Calculated properties

[r2SCAN meta-GGA] Hf2Os5B2 (space group #123): magnetization M = 0.0 μ_B/atom
[r2SCAN meta-GGA] K2NaIF2 (space group #11): magnetization M = 0.0 μ_B/atom
[r2SCAN meta-GGA] BaAcScHfO6 (space group #2): magnetization M = 0.0 μ_B/atom
[r2SCAN meta-GGA] Cu2CoMnS4 (space group #121) (remark: the magnetic order is undecided): magnetization M = 0.4 μ_B/atom
[r2SCAN meta-GGA] Cs2LiAgF6 (space group P-3m1) (remark: the magnetic order is undecided): magnetization M = 0.2 μ_B/atom
[r2SCAN+rVV10] KLiCu2Te2 (space group #164): magnetization M = 0.0 μ_B/atom
[r2SCAN+U+rVV10] Li2Co(PO4)F (space group #62): magnetization M = 0.0 μ_B/atom
[r2SCAN+rVV10] HgHfF6 (space group P-6): magnetization M = 0.0 μ_B/atom
[r2SCAN+U] Na2FeO3 (space group #15): magnetization M = 0.0 μ_B/atom
[r2SCAN+rVV10] LiC3I (space group #2): magnetization M = 0.0 μ_B/atom
[r2SCAN+U+rVV10] MnNbBr6 (space group #148) (remark: the magnetic order is undecided): magnetization M = 0.0 μ_B/atom
[r2SCAN+U] Rb2FeTiO4 (space group C2221): magnetization M = 0.0 μ_B/atom
[r2SCAN meta-GGA] Li11BiO8 (space group C2/m): magnetization M = 0.0 μ_B/atom
[r2SCAN+U] Li6FeCl8 (space group Fm-3m): magnetization M = 0.0 μ_B/atom
[r2SCANh] BaPb2TeO6 (space group #12): magnetization M = 0.0 μ_B/atom
[HSE06 hybrid DFT] kesterite copper zinc germanium sulfide (space group #82): magnetization M = 0.0 μ_B/atom
[r2SCAN+U+rVV10] TiMoCl6 (space group #5): magnetization M = 0.2 μ_B/atom
[r2SCAN+rVV10] Cs2IrO3 (space group Immm) (remark: the magnetic order is undecided): magnetization M = 0.3 μ_B/atom
[r2SCAN+rVV10] CsMnH3 (space group #194): magnetization M = 0.0 μ_B/atom
[HSE06 hybrid DFT] SrCaMnSb2 (space group Cc): magnetization M = 0.0 μ_B/atom
[r2SCAN meta-GGA] pyrochlore silver antimonate: magnetization M = 0.0 μ_B/atom
[r2SCAN+rVV10] tin thiohypodiphosphate (space group #15): magnetization M = 0.0 μ_B/atom
[DFT (PBE)] LaBi2O4Cl (space group #123): magnetization M = 0.0 μ_B/atom
[r2SCAN meta-GGA] La4Fe3O12 (space group P-1): magnetization M = 0.2 μ_B/atom
[r2SCAN meta-GGA] Fe8N7 (space group R-3m): magnetization M = 0.0 μ_B/atom
[r2SCAN+rVV10] Fr2ZrAs2 (space group #72): magnetization M = 0.0 μ_B/atom
[r2SCAN+U] LiCo2O4 (space group #15): magnetization M = 0.0 μ_B/atom
[r2SCAN+U] LiIrF4 (space group #121): magnetization M = 0.0 μ_B/atom
[r2SCAN meta-GGA] Si3P5H7 (space group #1): magnetization M = 0.0 μ_B/atom
[r2SCAN+rVV10] Ag2PdBr6 (space group #163): magnetization M = 0.0 μ_B/atom
[r2SCAN+U+rVV10] Ca5Mn2O4(OH)8 (space group #2): magnetization M = 0.0 μ_B/atom
[r2SCAN+rVV10] magnesium tetraphosphide (space group #14): magnetization M = 0.0 μ_B/atom